{"formula": "lithium metaborate", "sg": "#92", "xc": "G₀W₀@r2SCAN, before the exciton", "calculated fundamental gap from G0W0 without electron–hole interaction [eV]": 11.49}
{"formula": "LaNb3O6", "sg": "#155", "xc": "G₀W₀@r2SCAN, before the exciton", "calculated fundamental gap from G0W0 without electron–hole interaction [eV]": 1.79}
{"formula": "CsAlS2", "sg": "#215", "xc": "G₀W₀@r2SCAN, before the exciton", "calculated fundamental gap from G0W0 without electron–hole interaction [eV]": 5.49}
{"formula": "CsNaSe", "sg": "#129", "xc": "G₀W₀@r2SCAN, before the exciton", "calculated fundamental gap from G0W0 without electron–hole interaction [eV]": 4.04}